1. vacancy-compensated antipolar Pbca-HfO2 (6.25 cation% Y, 3.12 cation% Ce, 1.56% of O sites vacant), fully relaxed, single Hf29Y2CeO63 SQS: r²SCAN+rVV10 volume per cation 33.47 Å³
2. monoclinic P21/c HfO2 with 6.25% cation-site Gd doping and 1.56% of O sites vacant for charge compensation, lattice-matched to the polar phase's (001) plane under -2% biaxial strain, own minimum-energy orientation, cation disorder from a single Hf30Gd2O63 SQS: r²SCAN+rVV10 volume per cation 33.79 Å³, in-plane film stress, averaged over the two in-plane directions (tensile > 0) -10.1 GPa
3. wz-ZnO:Na,Al with 16.7% Na and 16.7% Al as percentages of all cation sites, fully relaxed, single Zn32Na8Al8O48 SQS: r²SCAN+rVV10 volume per cation 23.73 Å³, c/a axial ratio 1.589, internal parameter u averaged over the cell 0.3829
4. polar orthorhombic (Pca21) ZrO2 with Ba on 3.12% of the cation sites and compensating vacancies on 1.56% of the O sites, (111) film at +2% biaxial strain, one quasi-random Zr31BaO63 cell: r²SCAN+rVV10 volume per cation 34.99 Å³, avg. polar displacement of anions vs. ideal fluorite lattice sites 0.266 Å, in-plane film stress, averaged over the two in-plane directions (tensile > 0) 5.7 GPa
5. Al-doped polar orthorhombic Hf0.5Zr0.5O2 (Pca2₁) with Al on 6.25% of cation sites and charge-compensating vacancies on 1.56% of O sites, lattice-matched to the polar phase's (001) plane under +3% biaxial strain, own minimum-energy orientation, cation disorder from a single Hf15Zr15Al2O63 SQS: r²SCAN+rVV10 volume per cation 34.42 Å³, in-plane film stress, averaged over the two in-plane directions (tensile > 0) 7.4 GPa
6. HfO2 (polar orthorhombic, Pca2_1) co-doped with Al on 3.12% and Sc on 3.12% of cation sites, with charge-compensating vacancies on 1.56% of the O sublattice, cell relaxed to zero stress, single Hf30AlScO63 SQS, all units switched together via the tetragonal structure: r²SCAN+rVV10 volume per cation at the transition state 33.12 Å³, theoretical VBM–CBM gap (at the transition state) 4.67 eV
7. monoclinic (P21/c) HfO2 with Si on 6.25% of the cation sites, clamped to the polar phase's (001) plane at +1% biaxial strain, in its own lowest orientation, one quasi-random Hf30Si2O64 cell: r²SCAN+rVV10 volume per cation 33.89 Å³, in-plane film stress, averaged over the two in-plane directions (tensile > 0) -2.3 GPa
8. wurtzite Al0.67Sc0.33N alloyed with Gd at 12.5% of the cation sites, fully relaxed, single Al26Sc16Gd6N48 SQS: r²SCAN+rVV10 volume per cation 24.74 Å³, c/a axial ratio 1.497, internal parameter u averaged over the cell 0.4027